TaMoS4 in R3m, rhombohedral, neutral H interstitial (H_{i}), 24 atoms per supercell, pure elements as reference by rVV10 → formation energy E_f -0.38 eV
ScTiPd2 in P4/mmm, tetragonal, neutral vacant Pd site (Va_{Pd}), 32 atoms per supercell, pure elements as reference by DFT-HSE06 (remark: doubtful: it includes the strain energy of another functional's geometry) → formation energy E_f 2.36 eV
ZrRu2Sn in P4/mmm, tetragonal, neutral vacant Ru site (Va_{Ru}), 32 atoms per supercell, pure elements as reference by r2SCAN+SOC → formation energy E_f 1.46 eV
Sn2BiSbSe5 in Cm, neutral Sn-on-Sb antisite, 36-atom cell, from the pure elements by PET-OMat-S (machine-learned potential) → formation energy E_f -0.42 eV